{"formula": "TiCoNi", "sg": "Imma, orthorhombic", "xc": "TM", "remark": "doubtful: it includes the strain energy of another functional's geometry", "energy of mixing ΔE_mix (reference states: TiCo2 and TiNi2, both in space group Fd-3m) [meV atom⁻¹]": 11.44}